Relaxed structures from a DFT study of these cases:
- bulk wurtzite AlN; stress-free
- bulk rock-salt TiN; stress-free
- a shorted capacitor of wurtzite AlN (0001) between Ti-ended TiN(111) electrodes; 8 cation planes thick, rock-salt TiN strained to fit the film, abrupt single-domain model

They can include metastable forms, forms that only their symmetry keeps from distorting, and reference structures, such as a clean host or a free molecule. Many lattices were held, and may come from another functional. Learned potentials proposed many of the starting structures, and made any amorphous part.

A periodic stack of film and electrode (24 Al, 35 N and 12 Ti atoms), relaxed in r2SCAN+rVV10 with its third lattice vector free:
71
Lattice="0 5.3705 0 -4.651 2.6853 0 1.5511 0.8947 29.9273" pbc="T T T"
N -1.552 2.687 1.851
N -3.103 5.372 1.851
N -0.002 5.372 1.851
Al -3.102 3.582 2.447
Al -0.002 3.582 2.448
Al -1.552 6.267 2.447
N -3.101 3.583 4.335
N 0 3.583 4.336
N -1.551 6.268 4.335
Al -1.551 2.687 4.935
Al -3.101 5.373 4.935
Al 0 5.373 4.934
N -1.551 2.688 6.823
N -3.101 5.373 6.824
N 0 5.373 6.823
Al -3.101 3.583 7.424
Al -0.001 3.583 7.423
Al -1.551 6.268 7.423
N -3.101 3.582 9.314
N 0 3.582 9.312
N -1.551 6.268 9.312
Al -1.55 2.687 9.912
Al -3.101 5.373 9.912
Al -0.001 5.372 9.913
N -1.548 2.687 11.802
N -3.1 5.375 11.802
N 0 5.373 11.803
Al -3.1 3.583 12.399
Al 0.001 3.583 12.405
Al -1.549 6.269 12.405
N -3.101 3.582 14.284
N -0.001 3.582 14.298
N -1.551 6.268 14.297
Al -1.558 2.691 14.894
Al -3.102 5.365 14.894
Al 0.005 5.376 14.894
N -1.56 2.692 16.784
N -3.102 5.363 16.784
N 0.007 5.376 16.784
Al -3.103 3.582 17.433
Al -0.001 3.581 17.368
Al -1.552 6.267 17.368
N -0.001 3.58 19.232
N -1.551 6.265 19.232
Ti -0.114 1.849 20.268
Ti -1.438 4.534 20.268
Ti -3.101 7.026 20.264
N -1.551 2.684 21.442
N -3.101 5.369 21.446
N -0.001 5.369 21.442
Ti -3.101 3.577 22.61
Ti 0.002 3.575 22.672
Ti -1.553 6.26 22.672
N 0.004 1.785 23.831
N -1.555 4.47 23.831
N -3.101 7.166 23.835
Ti -1.558 2.688 25.014
Ti -3.101 5.363 25.031
Ti 0.007 5.374 25.014
N -3.101 3.591 26.258
N 0.004 3.579 26.261
N -1.554 6.265 26.261
Ti -0.009 1.788 27.268
Ti -1.541 4.474 27.268
Ti -3.101 7.178 27.274
N 0 1.792 29.301
N -1.55 4.477 29.301
N -3.101 7.162 29.299
Al -3.101 3.583 29.889
Al -0.001 3.581 29.889
Al -1.55 6.267 29.889

A periodic stack of film and electrode (24 Al, 35 N and 12 Ti atoms), relaxed in r2SCAN+rVV10 with its third lattice vector free:
71
Lattice="0 5.3705 0 -4.651 2.6853 0 -0.5485 0.8107 31.255" pbc="T T T"
Al -3.069 5.27 0.013
N -4.642 2.713 1.892
N -1.48 2.702 1.879
N -3.054 5.384 1.897
Al -3.057 3.583 2.438
Al -1.515 0.923 2.481
Al -4.604 6.292 2.464
N -3.058 3.595 4.351
N -4.608 6.287 4.365
N -1.512 6.288 4.375
Al -1.509 2.708 4.944
Al -3.061 5.385 4.94
Al -4.608 8.077 4.94
N -1.509 2.708 6.845
N -3.06 5.389 6.843
N -4.608 8.077 6.843
Al -3.06 3.601 7.424
Al -4.608 6.286 7.422
Al -1.509 6.286 7.419
N -3.06 3.602 9.325
N -4.609 6.287 9.324
N -1.509 6.286 9.322
Al -1.509 2.706 9.9
Al -3.059 5.392 9.903
Al -4.61 8.077 9.903
N -1.508 2.706 11.8
N -3.058 5.391 11.804
N -4.609 8.077 11.804
Al -3.056 3.6 12.38
Al -4.61 6.285 12.38
Al -1.508 6.288 12.38
N -3.055 3.599 14.282
N -4.61 6.284 14.282
N -1.507 6.289 14.282
Al -1.507 2.706 14.868
Al -3.057 5.391 14.855
Al -4.608 8.076 14.855
N -1.506 2.705 16.79
N -3.056 5.39 16.764
N -4.606 8.076 16.761
Al -4.599 4.491 17.388
Al -1.505 4.506 17.389
Al -3.065 7.177 17.389
Ti -1.502 2.694 19.616
Ti -3.059 5.381 19.664
Ti -4.602 8.068 19.667
N -3.059 3.616 20.766
N -4.609 6.299 20.767
N -1.506 6.301 20.758
Ti -1.507 4.505 21.91
Ti -3.035 7.21 21.949
Ti -4.634 4.517 21.961
N -1.51 2.716 23.138
N -4.621 8.091 23.141
N -3.042 5.412 23.154
Ti -2.943 3.669 24.346
Ti -4.684 6.322 24.314
Ti -1.536 6.394 24.448
N -3.11 7.179 25.406
N -4.55 4.479 25.461
N -1.527 4.662 25.565
Ti -4.418 7.917 26.634
Ti -3.283 5.196 26.793
N -3.551 3.751 27.899
N -4.034 6.582 27.932
Ti -3.598 7.804 29.315
N -2.153 1.773 30.577
N -5.067 7.164 30.648
N -3.614 4.311 30.726
Al -0.576 0.887 31.242
Al -1.988 3.577 31.224
